Simulation summary

ordered Hf0.25Zr0.5Ti0.25O2 in P2 (P2 order with 75% unlike pairs) was studied in PBE0 (remark: doubtful: it includes the strain energy of another functional's geometry), where its configurational energy relative to the ordered C222 structure containing 100% unlike pairs equals 0.325 meV/atom.